Within DFT-r2SCAN, monoclinic Sn$_8$AgCuPd$_4$ (space group C2/m) (remark: doubtful: it includes the strain energy of another functional's geometry) is found to have a ΔE$_{mix}$ vs. R$\bar{3}$m Pd$_2$AgSn$_4$ and R$\bar{3}$m Pd$_2$CuSn$_4$ of 6.529 meV per atom.